Task: estimate the PBE0-D3(BJ) result for the gas-phase reaction ScEt3 → ScEt2 + Et (remark: not checked against measurements).
Answer: DH_298 (bond dissociation enthalpy) 271.1 kJ mol⁻¹ and reaction entropy change at 298 K, 1 bar 182 J/(mol K)

Q: What does PBE0-D3(BJ) give for the gas-phase reaction BiMe2Ph → BiMe2 + Ph (remark: not checked against measurements)?
A: The DH_298 (bond dissociation enthalpy) is 248.9 kJ mol⁻¹ and the reaction entropy change at 298 K, 1 bar is 176 J/(mol K).